First-principles data

1. BaHgS2 (Pmc2_1): r2SCAN+rVV10 (remark: without LO-TO splitting) highest-frequency Γ mode without LO–TO splitting 355 cm⁻¹
2. MgH4C4O6 (I222): DFT (r2SCAN) (remark: without LO-TO splitting) highest-frequency Γ mode without LO–TO splitting 3529 cm⁻¹
3. EuI2 (P21/c): r2SCAN+rVV10 (remark: without LO-TO splitting) highest-frequency Γ mode without LO–TO splitting 118 cm⁻¹
4. TaSb3S8 (R-3m): r2SCAN+rVV10 (remark: without LO-TO splitting) highest-frequency Γ mode without LO–TO splitting 357 cm⁻¹